First-principles data

Compound & Case & Functional & Remark & Result \\
\hline
a-SiO$_{2}$ with an OH site density of 4.1 sites/nm² & (2,4-dimethylpentadienyl)(ethylcyclopentadienyl)ruthenium adsorbed on a full inhibitor layer of trimethoxy(propyl)silane (bound by Si(nPr)(OMe)3 + H* → SiC5H13O2* + CH4O; 2.8 per nm²), less one molecule per cell,, lateral cell area: 1.45 nm² & transition-state theory on optB88-vdW//r²SCAN+rVV10 & not checked against measurements; one patch of a glass that a learned potential made; the slab has a lower form; with estimated vibrations & Arrhenius desorption activation energy of the intact molecule at 250 °C 1.13 eV; log10 k$_{des}$ (k$_{des}$ in s⁻¹) for desorption of the intact molecule at 150 °C 5.5; log10 k$_{des}$ (k$_{des}$ in s⁻¹) for desorption of the intact molecule at 250 °C 8.0; log10 k$_{des}$ (k$_{des}$ in s⁻¹) for desorption of the intact molecule at 350 °C 9.8 \\
a-Al$_{2}$O$_{3}$ with an OH site density of 7.2 sites/nm² & MoO2Cl2 adsorbed on a full inhibitor layer of ethanethiol (bound by EtSH + OH* → C2H5S* + H2O; 4.5 per nm²), lateral cell area: 1.11 nm² & transition-state theory on HSE06-D3(BJ)//r²SCAN+rVV10 & not checked against measurements; one patch of a glass that a learned potential made; the slab has a lower form; with estimated vibrations & Arrhenius desorption activation energy of the intact molecule at 400 °C 1.05 eV; log10 k$_{des}$ (k$_{des}$ in s⁻¹) for desorption of the intact molecule at 250 °C 8.7; log10 k$_{des}$ (k$_{des}$ in s⁻¹) for desorption of the intact molecule at 400 °C 11.0; log10 k$_{des}$ (k$_{des}$ in s⁻¹) for desorption of the intact molecule at 550 °C 12.4 \\
a-Si$_{3}$N$_{4}$ with 4.3 NH$_{2}$/nm² and 4.3 NH/nm² & bis(ethylcyclopentadienyl)ruthenium adsorbed on a full inhibitor layer of methanesulfonic acid (bound by MeSO3H + NH2* → CH3SO3* + NH3; 3.4 per nm²), lateral cell area: 1.16 nm² & transition-state theory on rev-vdW-DF2//r²SCAN+rVV10 & not checked against measurements; one patch of a glass that a learned potential made; the slab has a lower form; with estimated vibrations & Arrhenius desorption activation energy of the intact molecule at 250 °C 0.57 eV; log10 k$_{des}$ (k$_{des}$ in s⁻¹) for desorption of the intact molecule at 150 °C 11.4; log10 k$_{des}$ (k$_{des}$ in s⁻¹) for desorption of the intact molecule at 250 °C 12.8 \\
amorphous MoO$_{3}$, OH coverage 4.1 nm⁻² (native MoOx model) & tetrakis(dimethylamido)hafnium adsorbed on a full inhibitor layer of ethanol (bound by EtOH + OH* → C2H5O* + H2O; 3.4 per nm²), less one molecule per cell,, lateral cell area: 1.46 nm² & transition-state theory on r²SCAN+rVV10 & not checked against measurements; a structure isn't fully relaxed; one patch of a glass that a learned potential made; with estimated vibrations & Arrhenius desorption activation energy of the intact molecule at 250 °C 2.09 eV; base-10 logarithm of the Arrhenius A factor for non-dissociative desorption in s⁻¹ at 250 °C 20.4; log10 k$_{des}$ (k$_{des}$ in s⁻¹) for desorption of the intact molecule at 150 °C -4.5; log10 k$_{des}$ (k$_{des}$ in s⁻¹) for desorption of the intact molecule at 250 °C 0.2; log10 k$_{des}$ (k$_{des}$ in s⁻¹) for desorption of the intact molecule at 350 °C 3.5 \\
W (110), bare & dichlorobis(cyclopentadienyl)hafnium adsorbed on a full inhibitor layer of butanethiol (bound by BuSH → C4H9* + S* + ½ H2; 2.7 per nm²), less one molecule per cell,, lateral cell area: 1.48 nm² & transition-state theory on optB88-vdW//r²SCAN+rVV10 & not checked against measurements; the inhibitors move aside, over an unknown barrier; with estimated vibrations & Arrhenius desorption activation energy of the intact molecule at 250 °C 1.19 eV; log10 k$_{des}$ (k$_{des}$ in s⁻¹) for desorption of the intact molecule at 150 °C 4.5; log10 k$_{des}$ (k$_{des}$ in s⁻¹) for desorption of the intact molecule at 250 °C 7.3; log10 k$_{des}$ (k$_{des}$ in s⁻¹) for desorption of the intact molecule at 350 °C 9.1 \\
Ru (0001), bare & diethyl disulfide adsorbed, lateral cell area: 1.01 nm² & transition-state theory on r²SCAN+rVV10 & - & Arrhenius desorption activation energy of the intact molecule at 250 °C 0.84 eV; base-10 logarithm of the Arrhenius A factor for non-dissociative desorption in s⁻¹ at 250 °C 16.7; log10 k$_{des}$ (k$_{des}$ in s⁻¹) for desorption of the intact molecule at 150 °C 6.7; log10 k$_{des}$ (k$_{des}$ in s⁻¹) for desorption of the intact molecule at 250 °C 8.6; log10 k$_{des}$ (k$_{des}$ in s⁻¹) for desorption of the intact molecule at 350 °C 9.9; log10 k$_{des}$ (k$_{des}$ in s⁻¹) for desorption of the intact molecule at 450 °C 10.8 \\
clean (010) surface of orthorhombic NiSi (Pnma, b < a and b < c) & RuO4 adsorbed, lateral cell area: 1.13 nm² & transition-state theory on rev-vdW-DF2//r²SCAN+rVV10 & not checked against measurements; its electronic state is in doubt; the adsorbed molecule has a nearly broken bond; the slab has a lower form & Arrhenius desorption activation energy of the intact molecule at 250 °C 6.63 eV; log10 k$_{des}$ (k$_{des}$ in s⁻¹) for desorption of the intact molecule at 150 °C -61.3; log10 k$_{des}$ (k$_{des}$ in s⁻¹) for desorption of the intact molecule at 250 °C -46.2; log10 k$_{des}$ (k$_{des}$ in s⁻¹) for desorption of the intact molecule at 350 °C -35.9; log10 k$_{des}$ (k$_{des}$ in s⁻¹) for desorption of the intact molecule at 450 °C -28.6 \\
amorphous HfO$_{2}$ with no terminating surface groups & MoCl5 adsorbed on a full inhibitor layer of butanethiol (bound by BuSH → C4H9S* + H*; 0.8 per nm²), lateral cell area: 1.19 nm² & transition-state theory on optB88-vdW//r²SCAN+rVV10 & not checked against measurements; one patch of a glass that a learned potential made; with estimated vibrations & Arrhenius desorption activation energy of the intact molecule at 400 °C 2.41 eV; log10 k$_{des}$ (k$_{des}$ in s⁻¹) for desorption of the intact molecule at 250 °C -6.4; log10 k$_{des}$ (k$_{des}$ in s⁻¹) for desorption of the intact molecule at 400 °C -1.2; log10 k$_{des}$ (k$_{des}$ in s⁻¹) for desorption of the intact molecule at 550 °C 2.0 \\
Cu (111), bare & MoCl5 adsorbed on a full inhibitor layer of acetylacetone (enol) (bound by Hacac → C5H7O2* + ½ H2; 2.7 per nm²), less one molecule per cell,, lateral cell area: 1.48 nm² & transition-state theory on rev-vdW-DF2//r²SCAN+rVV10 & not checked against measurements; with estimated vibrations & Arrhenius desorption activation energy of the intact molecule at 400 °C 2.95 eV; log10 k$_{des}$ (k$_{des}$ in s⁻¹) for desorption of the intact molecule at 250 °C -10.8; log10 k$_{des}$ (k$_{des}$ in s⁻¹) for desorption of the intact molecule at 400 °C -4.4; log10 k$_{des}$ (k$_{des}$ in s⁻¹) for desorption of the intact molecule at 550 °C -0.4 \\
Mo (110), bare & tricarbonyl(trimethylenemethane)ruthenium adsorbed on a full inhibitor layer of trimethoxy(propyl)silane (bound by Si(nPr)(OMe)3 → SiC5H13O2* + CH2O* + ½ H2; 2.0 per nm²), less one molecule per cell,, lateral cell area: 1.54 nm² & transition-state theory on r²SCAN+rVV10 & not checked against measurements; the adsorbed molecule has taken so much charge that it has all but reacted; with estimated vibrations & Arrhenius desorption activation energy of the intact molecule at 250 °C 5.65 eV; base-10 logarithm of the Arrhenius A factor for non-dissociative desorption in s⁻¹ at 250 °C 19.8; log10 k$_{des}$ (k$_{des}$ in s⁻¹) for desorption of the intact molecule at 150 °C -47.5; log10 k$_{des}$ (k$_{des}$ in s⁻¹) for desorption of the intact molecule at 250 °C -34.6; log10 k$_{des}$ (k$_{des}$ in s⁻¹) for desorption of the intact molecule at 350 °C -25.9 \\
clean (100)-oriented TiN surface & bis(ethylbenzene)molybdenum adsorbed on a full inhibitor layer of 3-hexyne (bound by hexyne → C6H9* + ½ H2; 2.8 per nm²), lateral cell area: 1.78 nm² & transition-state theory on optB88-vdW//r²SCAN+rVV10 & not checked against measurements; a structure isn't fully relaxed; its electronic state is in doubt; with estimated vibrations & Arrhenius desorption activation energy of the intact molecule at 250 °C 0.92 eV; log10 k$_{des}$ (k$_{des}$ in s⁻¹) for desorption of the intact molecule at 150 °C 7.5; log10 k$_{des}$ (k$_{des}$ in s⁻¹) for desorption of the intact molecule at 250 °C 9.6; log10 k$_{des}$ (k$_{des}$ in s⁻¹) for desorption of the intact molecule at 350 °C 11.0 \\
amorphous Si$_{2}$N$_{2}$O surface terminated with 1.7 NH$_{2}$, 3.4 OH and 3.4 NH groups per nm² & PCl3 adsorbed, lateral cell area: 1.18 nm² & transition-state theory on optB88-vdW//r²SCAN+rVV10 & not checked against measurements; one patch of a glass that a learned potential made; the slab has a lower form & Arrhenius desorption activation energy of the intact molecule at 250 °C 0.56 eV; log10 k$_{des}$ (k$_{des}$ in s⁻¹) for desorption of the intact molecule at 150 °C 9.5; log10 k$_{des}$ (k$_{des}$ in s⁻¹) for desorption of the intact molecule at 250 °C 10.8; log10 k$_{des}$ (k$_{des}$ in s⁻¹) for desorption of the intact molecule at 350 °C 11.6; log10 k$_{des}$ (k$_{des}$ in s⁻¹) for desorption of the intact molecule at 450 °C 12.2 \\
bare TiSi$_{2}$(001) in the C54 phase & tricarbonyl(trimethylenemethane)ruthenium adsorbed on a full inhibitor layer of trimethoxy(propyl)silane (bound by Si(nPr)(OMe)3 → SiC5H13O2* + CH3O*; 1.3 per nm²), lateral cell area: 1.57 nm² & transition-state theory on optB88-vdW//r²SCAN+rVV10 & not checked against measurements; the slab has a lower form; with estimated vibrations & Arrhenius desorption activation energy of the intact molecule at 250 °C 0.85 eV; log10 k$_{des}$ (k$_{des}$ in s⁻¹) for desorption of the intact molecule at 150 °C 9.1; log10 k$_{des}$ (k$_{des}$ in s⁻¹) for desorption of the intact molecule at 250 °C 11.0; log10 k$_{des}$ (k$_{des}$ in s⁻¹) for desorption of the intact molecule at 350 °C 12.3 \\
hydroxylated m-ZrO$_{2}$(-111) surface (4.5 bridging OH/nm²) & tricarbonyl(trimethylenemethane)ruthenium adsorbed on a full inhibitor layer of acetic acid (bound by AcOH + OH* → C2H3O2* + H2O; 4.5 per nm²), lateral cell area: 1.33 nm² & transition-state theory on r²SCAN+rVV10 & not checked against measurements; with estimated vibrations & Arrhenius desorption activation energy of the intact molecule at 250 °C 0.71 eV; base-10 logarithm of the Arrhenius A factor for non-dissociative desorption in s⁻¹ at 250 °C 17.8; log10 k$_{des}$ (k$_{des}$ in s⁻¹) for desorption of the intact molecule at 150 °C 9.3; log10 k$_{des}$ (k$_{des}$ in s⁻¹) for desorption of the intact molecule at 250 °C 11.0; log10 k$_{des}$ (k$_{des}$ in s⁻¹) for desorption of the intact molecule at 350 °C 12.0 \\
Cu2O(100) with 5.6 bridging OH per nm² (a model of copper's native oxide) & MoCl5 adsorbed on a full inhibitor layer of bis(dimethylamino)dimethylsilane (bound by SiMe2(NMe2)2 + H* → SiC4H12N* + C2H7N; 1.4 per nm²), 1.43 nm² cell & transition-state theory on optB88-vdW//r²SCAN+rVV10 & not checked against measurements; with estimated vibrations & Arrhenius desorption activation energy of the intact molecule at 400 °C 1.78 eV; log10 k$_{des}$ (k$_{des}$ in s⁻¹) for desorption of the intact molecule at 250 °C -0.3; log10 k$_{des}$ (k$_{des}$ in s⁻¹) for desorption of the intact molecule at 400 °C 3.6; log10 k$_{des}$ (k$_{des}$ in s⁻¹) for desorption of the intact molecule at 550 °C 6.0 \\
AlN(0001) surface terminated by NH$_{2}$ on three quarters of the top Al and by NH$_{3}$ on the remaining quarter & ethanol adsorbed, lateral cell area: 1.00 nm² & transition-state theory on HSE06-D3(BJ)//r²SCAN+rVV10 & not checked against measurements; the polar slab has an unscreened field & Arrhenius desorption activation energy of the intact molecule at 250 °C 0.35 eV; log10 k$_{des}$ (k$_{des}$ in s⁻¹) for desorption of the intact molecule at 150 °C 12.0; log10 k$_{des}$ (k$_{des}$ in s⁻¹) for desorption of the intact molecule at 250 °C 12.8 \\
a-TiO$_{2}$ with an OH site density of 4.1 sites/nm² & MoO2Cl2 adsorbed on a full inhibitor layer of ethanol (bound by EtOH + OH* → C2H5O* + H2O; 4.1 per nm²), less one molecule per cell,, lateral cell area: 1.46 nm² & transition-state theory on optB88-vdW//r²SCAN+rVV10 & not checked against measurements; one patch of a glass that a learned potential made; with estimated vibrations & Arrhenius desorption activation energy of the intact molecule at 400 °C 1.39 eV; log10 k$_{des}$ (k$_{des}$ in s⁻¹) for desorption of the intact molecule at 250 °C 4.5; log10 k$_{des}$ (k$_{des}$ in s⁻¹) for desorption of the intact molecule at 400 °C 7.5; log10 k$_{des}$ (k$_{des}$ in s⁻¹) for desorption of the intact molecule at 550 °C 9.4 \\